First-principles data

Crystal & Symmetry & Case & Functional & Remark & Result \\
\hline
MoSeTe & Pnnm & isolated sheet, 3 layers & DFT-PBEsol & - & theoretical direct gap Eg,dir 1.050 eV \\
Po3Bi2 & R-3m & isolated sheet, 3 layers & HSEsol & - & theoretical band-gap energy 0.29 eV \\
Zr3SnN & Cmcm & titanium incorporated on the tin sublattice, 1 in 6 & MACE-MPA-0 (machine-learned potential) & - & substitution energy 1.54 eV \\
Hf2Ge & P-62m & - & HSE12s & - & electronic DOS in a window of about ±0.4 eV centered on the Fermi energy 0.372 states/eV per atom \\
(100) Fe2TlS2 surface & I4/mmm & 7.3 Å film & vdW-DF-cx & - & work function φ 4.40 eV \\
YPtZnAl2 & I4mm & neutral H interstitial, 25-atom cell, from the pure elements & DFT-HSE06 & doubtful: it includes the strain energy of another functional's geometry & E_form 0.25 eV \\
SnPtO4 & C2/m & isolated sheet, 2 layers & SevenNet-l3i5+D3(BJ) (machine-learned potential) & - & energy of cleavage 0.42 J/m2 \\
Ba4Ta2O9 & P63/m & manganese incorporated on the tantalum sublattice, 1 in 4 & DFT-r2SCAN & - & net magnetic moment of the simulation cell (spin only) 2 μB; largest on-site spin moment 1.865 μB \\